Calculated properties

According to transition-state theory on r2SCAN+rVV10 (no better than guessing on published processes), the initial uptake of tricarbonyl(trimethylenemethane)ruthenium after the inhibitor aniline (100 Pa; a layer with a one-molecule gap in each cell wherever it stays) on clean Ru(0001) vs. amorphous SiO2 with 4.1 OH/nm² (P_prec = 10 Pa) (remark: this method missed its lab check on sticking probabilities; first steps on ideal surfaces, not a film's selectivity; one patch of a glass that a learned potential made; the reference surface relaxed to a lower form; the slab has a lower form; this approach missed its lab check on selectivity; uptake on Ru(0001) may be too high) has a log10 of the uptake rate ratio of Ru(0001) to SiO2 at 150 °C of 7.6.